Calculations on a polar o-phase (Pca21) HfO$_{2}$ (110) film with 8 layers of metal ions and vacuum on both sides (polar c axis, 2×1 supercell, clean surfaces) with r2SCAN+rVV10 (remark: not checked against measurements) yield a polar displacement in the film's middle as a share of the bulk's (along the bulk's direction) of 96 %, a polar displacement of the cations relative to the anions in the film's middle (in-plane magnitude) of 0.277 Å and a polar displacement of the cations relative to the anions in the film's middle (out-of-plane magnitude) of 0.000 Å.
With r2SCAN+rVV10, we obtain for a polar o-phase (Pca21) ZrO$_{2}$ (101) film with 4 layers of metal ions and vacuum on both sides (P along c, adsorption of 1 OH⁻ on the P+ surface and 1 H⁺ on the P− surface per 37 Å²) (remark: not checked against measurements) a polar displacement in the film's middle as a share of the bulk's (along the bulk's direction) of 132 %, a polar displacement of the cations relative to the anions in the film's middle (in-plane magnitude) of 0.254 Å and a polar displacement of the cations relative to the anions in the film's middle (toward the positive face) of 0.286 Å.